Computed values

| Formula | Symmetry | Functional | Daylight through a 10 nm film [%] |
|---|---|---|---|
| AuCaGa | P-6m2 | r²SCAN | 48 |
| HTeSe2 | C2/m | r2SCAN+rVV10 | 37 |
| TaSe3 | P21/m | r2SCAN+rVV10 | 51 |
| AsAuTe | Ima2 | r2SCAN+rVV10 | 28 |